Formula  System  Method  Remark  Result
gallium mononitride  aluminum-calcium pair (Al_Ga–Ca_Ga), Q = +1, S = 1, ~C1  r2SCAN on HSE06 geometries  -  net spin on all the Al atoms 0.00 electrons; net spin on all the Ca atoms 0.07 electrons; net spin on all the Ga atoms -0.06 electrons; net spin on all the N atoms 1.99 electrons
hydroxylated α-cristobalite SiO2(101) (single silanols, 4.9 OH/nm²)  band of the bend of OH bonded to Si (mixed with the Si-O stretch of OH bonded to Si; the lower in wavenumber of 2 such; one mode per cell) at the reacting site before the step O-SiMe3* + AlMe2(OiPr) → O-AlMe(OiPr)* + SiMe4 (earlier: SiMe3(NMe2) binds at O-H and loses NMe2 as HNMe2), supercell cross-section 1.6 nm²  r2SCAN+rVV10  -  share of the named motion in the band 37 %
bare β-Si3N4(0001)  surface Si atom (bonded to 3 N, and to N of the adsorbate; 0.3 Å below the adsorbate-free surface's top heavy atom; one of 3 alike) beside intact adsorbed Ti(NMe2)4, coverage 0.67 per nm²  PBEsol ΔSCF on r2SCAN+rVV10 geometries  its lab check passed, but had no case like this; the surface is metastable, as it has a lower form; at best metastable, as a reacted form is lower  core-level Si 2p3/2 binding energy (from the vacuum level of the adsorbate-free surface, calibrated to one measured line) 106.70 eV; core-level Si 2p3/2 binding-energy shift (relative to the substrate's own line) -0.03 eV
isolated slab with 6 metal-atom layers built from bulk P21/c Hf0.5Zr0.5O2 in the (-111) orientation  Hf and Zr in alternate planes, bare, doped with 1 N for O and 1 F for O per 44 Å² cell, dopants in the second cation layer  one-shot HSE06 on r2SCAN+rVV10 orbitals and geometries  the same calculation in r2SCAN+rVV10 missed its lab check  segregation energy from the film's middle (negative if favorable) -0.137 eV per N